First-principles data

Q: What does DFT (r2SCAN) give for a Ga atom (bonded to 5 O; 3.04 Å from the defect) at an O vacancy holding one H (charge -1; as H on metal; the missing O was bonded to 1 In and 2 Ga; nearest metals In at 1.5 Å, Ga at 2.1 Å, Ga at 2.1 Å, In at 3.2 Å and Ga at 3.4 Å) in amorphous oxide of In and Ga in the atomic ratio 2:1 (remark: such values missed their lab check; a learned potential made the glass; the structure isn't a minimum in HSE06; it may ionize in a larger cell; metals trap two of the electrons, and in HSE06 such forms are almost never as stable as charge +1)?
A: The ⁷¹Ga quadrupolar coupling constant C_Q is 14.3 MHz and the asymmetry ηQ of the quadrupole coupling tensor is 0.55.